DFT results

Within r2SCAN+SOC, Ba2ZrSe4 (I4/mmm) is found to have a VB spin splitting of 0.00 meV, a linear spin-splitting coefficient for holes of 0.00 eV Å, a CB spin splitting of 0.00 meV and a spin-splitting strength α in the conduction band of 0.00 eV Å. Tl2BaBe2F8 (R-3m) was studied in r2SCAN+SOC, where its VB spin splitting equals 0.00 meV, its linear spin-splitting coefficient for holes equals 0.00 eV Å, its CB spin splitting equals 0.00 meV and its spin-splitting strength α in the conduction band equals 0.00 eV Å. Within r2SCAN+SOC, K5CuP2 (R-3m) is found to have a VB spin splitting of 0.00 meV, a linear spin-splitting coefficient for holes of 0.00 eV Å, a CB spin splitting of 0.00 meV and a spin-splitting strength α in the conduction band of 0.00 eV Å. Within r2SCAN+SOC, Na2PdCr2O8 (P-1) is found to have a VB spin splitting of 0.00 meV, a linear spin-splitting coefficient for holes of 0.00 eV Å, a CB spin splitting of 0.00 meV and a spin-splitting strength α in the conduction band of 0.00 eV Å. AgSeS5 (P-1) was studied in r2SCAN+SOC, where its VB spin splitting equals 0.00 meV, its linear spin-splitting coefficient for holes equals 0.00 eV Å, its CB spin splitting equals 0.00 meV and its spin-splitting strength α in the conduction band equals 0.00 eV Å. C22H16N2O12 (P-1) was studied in r2SCAN+SOC, where its VB spin splitting equals 0.00 meV, its linear spin-splitting coefficient for holes equals 0.00 eV Å, its CB spin splitting equals 0.00 meV and its spin-splitting strength α in the conduction band equals 0.00 eV Å. Within r2SCAN+SOC, C12H21BrO3 (P-1) is found to have a VB spin splitting of 0.00 meV, a linear spin-splitting coefficient for holes of 0.00 eV Å, a CB spin splitting of 0.00 meV and a spin-splitting strength α in the conduction band of 0.00 eV Å. Within r2SCAN+SOC, monoclinic CsHSO4 is found to have a VB spin splitting of 0.00 meV, a linear spin-splitting coefficient for holes of 0.00 eV Å, a CB spin splitting of 0.00 meV and a spin-splitting strength α in the conduction band of 0.00 eV Å. C16H16N4O3 (P-1) was studied in r2SCAN+SOC, where its VB spin splitting equals 0.00 meV, its linear spin-splitting coefficient for holes equals 0.00 eV Å, its CB spin splitting equals 0.00 meV and its spin-splitting strength α in the conduction band equals 0.00 eV Å. ordered BeBr0.5Cl1.5 (Cm) was studied in r2SCAN+SOC, where its VB spin splitting equals 3 meV and its CB spin splitting equals 0.00 meV. Within r2SCAN+SOC, CsAgCu2S2 (C2/m) is found to have a VB spin splitting of 0.00 meV, a linear spin-splitting coefficient for holes of 0.00 eV Å, a CB spin splitting of 0.00 meV and a spin-splitting strength α in the conduction band of 0.00 eV Å. LaIClF (R3m) was studied in r2SCAN+SOC, where its VB spin splitting equals 0.00 meV, its CB spin splitting equals 47 meV and its spin-splitting strength α in the conduction band equals 0.27 eV Å. Within r2SCAN+SOC, AgBiZrS4 (Imma) is found to have a VB spin splitting of 0.00 meV, a linear spin-splitting coefficient for holes of 0.00 eV Å, a CB spin splitting of 0.00 meV and a spin-splitting strength α in the conduction band of 0.00 eV Å. SiO2 (C2/c) was studied in r2SCAN+SOC, where its VB spin splitting equals 0.00 meV, its linear spin-splitting coefficient for holes equals 0.00 eV Å, its CB spin splitting equals 0.00 meV and its spin-splitting strength α in the conduction band equals 0.00 eV Å. Within r2SCAN+SOC, Na2BaNiH8 (P-3m1) is found to have a VB spin splitting of 0.00 meV, a linear spin-splitting coefficient for holes of 0.00 eV Å, a CB spin splitting of 0.00 meV and a spin-splitting strength α in the conduction band of 0.00 eV Å. monoclinic SiP2O7 (P21/c) was studied in r2SCAN+SOC, where its VB spin splitting equals 0.00 meV, its linear spin-splitting coefficient for holes equals 0.00 eV Å, its CB spin splitting equals 0.00 meV and its spin-splitting strength α in the conduction band equals 0.00 eV Å. Ag2HgGeSe3S (Cm) was studied in r2SCAN+SOC, where its VB spin splitting equals 5 meV, its linear spin-splitting coefficient for holes equals 0.61 eV Å, its CB spin splitting equals 6 meV and its spin-splitting strength α in the conduction band equals 0.53 eV Å. Within r2SCAN+SOC, Y2TeO6 (P212121) is found to have a VB spin splitting of 2 meV and a CB spin splitting of 0.00 meV. CsBe2InF8 (C2/m) was studied in r2SCAN+SOC, where its VB spin splitting equals 0.00 meV, its linear spin-splitting coefficient for holes equals 0.00 eV Å, its CB spin splitting equals 0.00 meV and its spin-splitting strength α in the conduction band equals 0.00 eV Å. Within r2SCAN+SOC, Li3RhO3 (R-3) is found to have a VB spin splitting of 0.00 meV, a linear spin-splitting coefficient for holes of 0.00 eV Å, a CB spin splitting of 0.00 meV and a spin-splitting strength α in the conduction band of 0.00 eV Å. Within r2SCAN+SOC, ordered Li2Sr0.5Ca0.5SiO4 (Pbcm) is found to have a VB spin splitting of 0.00 meV, a linear spin-splitting coefficient for holes of 0.00 eV Å, a CB spin splitting of 0.00 meV and a spin-splitting strength α in the conduction band of 0.00 eV Å. Within r2SCAN+SOC, ReP3 (Pnma) is found to have a VB spin splitting of 0.00 meV, a linear spin-splitting coefficient for holes of 0.00 eV Å, a CB spin splitting of 0.00 meV and a spin-splitting strength α in the conduction band of 0.00 eV Å. Within r2SCAN+SOC, Rb2Li2HfTe4 (C222) is found to have a VB spin splitting of 0.00 meV, a linear spin-splitting coefficient for holes of 0.07 eV Å, a CB spin splitting of 0.00 meV and a spin-splitting strength α in the conduction band of 0.08 eV Å. In(SO4)(OH) (C2/c) was studied in r2SCAN+SOC, where its VB spin splitting equals 0.00 meV, its linear spin-splitting coefficient for holes equals 0.00 eV Å, its CB spin splitting equals 0.00 meV and its spin-splitting strength α in the conduction band equals 0.00 eV Å. Sn4SiTe6 (Cc) was studied in r2SCAN+SOC, where its VB spin splitting equals 77 meV and its CB spin splitting equals 100 meV. AgBeAsO4 (I-4) was studied in r2SCAN+SOC, where its VB spin splitting equals 69 meV and its CB spin splitting equals 0.00 meV. Ag2ZnF8 (P4/mcc) was studied in r2SCAN+SOC, where its VB spin splitting equals 0.00 meV, its linear spin-splitting coefficient for holes equals 0.00 eV Å, its CB spin splitting equals 0.00 meV and its spin-splitting strength α in the conduction band equals 0.00 eV Å. Cs3BiPa2O9 (P-3m1) was studied in r2SCAN+SOC, where its VB spin splitting equals 0.00 meV, its linear spin-splitting coefficient for holes equals 0.00 eV Å, its CB spin splitting equals 0.00 meV and its spin-splitting strength α in the conduction band equals 0.00 eV Å. Within r2SCAN+SOC, KHCl2 (I4/mcm) is found to have a VB spin splitting of 0.00 meV, a linear spin-splitting coefficient for holes of 0.00 eV Å, a CB spin splitting of 0.00 meV and a spin-splitting strength α in the conduction band of 0.00 eV Å. C8H36N4O16P4 (P-1) was studied in r2SCAN+SOC, where its VB spin splitting equals 0.00 meV, its linear spin-splitting coefficient for holes equals 0.00 eV Å, its CB spin splitting equals 0.00 meV and its spin-splitting strength α in the conduction band equals 0.00 eV Å. C11H18Cl2N4OPdS (P-1) was studied in r2SCAN+SOC, where its VB spin splitting equals 0.00 meV, its linear spin-splitting coefficient for holes equals 0.00 eV Å, its CB spin splitting equals 0.00 meV and its spin-splitting strength α in the conduction band equals 0.00 eV Å. Within r2SCAN+SOC, CsCaCuBr4 (P21/m) is found to have a VB spin splitting of 0.00 meV, a linear spin-splitting coefficient for holes of 0.00 eV Å, a CB spin splitting of 0.00 meV and a spin-splitting strength α in the conduction band of 0.00 eV Å.